{"compound": "Rh2Al3", "space_group": "P-3m1", "method": "WC", "calculated bandgap [eV]": 0.00}
{"compound": "AgAlCdTe₃", "space_group": "No. 8", "system": "(001)-plane biaxial strain: +0.8%", "method": "evGW@r2SCAN", "calculated bandgap [eV]": 1.61}
{"compound": "C₂OZr₆", "space_group": "No. 136", "method": "HSE", "calculated bandgap [eV]": 0.00}
{"compound": "MnP-type iridium monosilicide", "space_group": "No. 62", "system": "(001)-plane biaxial strain: +1.5%", "method": "SCAN", "calculated bandgap [eV]": 0.00}
{"compound": "Ca₂OS", "space_group": "No. 51", "method": "Hartree-Fock", "calculated bandgap [eV]": 8.24}
{"compound": "Al₄CdSb₄Se", "space_group": "No. 160", "system": "under uniaxial strain of +2.4% in the [11-20] direction, other dimensions fixed", "method": "mBJ", "calculated bandgap [eV]": 0.72}
{"compound": "Al₄Ni₅W", "space_group": "No. 123", "method": "LDA", "calculated bandgap [eV]": 0.00}
{"compound": "cadmium(II) iodide (CdI₂)", "space_group": "No. 166", "observed": "CdI2 (phase not stated): band gap = 3.48 eV", "method": "HSE06+D3(BJ)", "calculated bandgap [eV]": 3.20}
{"compound": "AuPd₂Sr₄", "space_group": "No. 160", "system": "ordered R3m structure with 75% unlike-atom pairs", "method": "LDA", "calculated bandgap [eV]": 0.00}
{"compound": "C₂₆H₁₀N₄", "space_group": "No. 2", "method": "r2SCAN50", "remark": "doubtful: the k-mesh, or the interpolation on it, may be too coarse", "calculated bandgap [eV]": 2.58}
{"compound": "CaLa₂O₆Rh", "space_group": "No. 148", "system": "(0001)-plane biaxial strain: -2.25%", "method": "GGA-PBEsol", "calculated bandgap [eV]": 0.00}
{"compound": "Ge₂SSe₂Sn₂Te", "space_group": "No. 8", "method": "HSE", "calculated bandgap [eV]": 0.85}